Zr3O [R-3c], on the lattice of Zr3N
functional: r2SCAN meta-GGA
average nearest-neighbor distance: 2.279 angstrom
average nearest-neighbor distance at the 6-coordinate O site: 2.279 angstrom

Nb1 Si2 Ti1 [Immm], cell parameters taken from TiVSi₂
functional: DFT (PBEsol)
average nearest-neighbor distance: 2.514 angstrom
average nearest-neighbor distance at the 12-coordinate Nb site: 2.685 angstrom